Crystal; System; Functional; Remark; Nuclear quadrupole coupling constant C_Q of ¹⁷O [MHz]
InGaZnO4 in the amorphous phase; "O atom (bonded to 2 In and 2 Zn; 2.73 Å from the defect) at interstitial H (charge -1; as H on metal; nearest metals Zn at 1.7 Å, Zn at 1.7 Å, Ga at 2.2 Å, In at 2.8 Å and In at 3.0 Å)"; HSE06 on r²SCAN geometries; "such values missed their lab check; a learned potential made the glass; usually not the lowest form at this charge; the sign means little, as η is near 1"; 2.72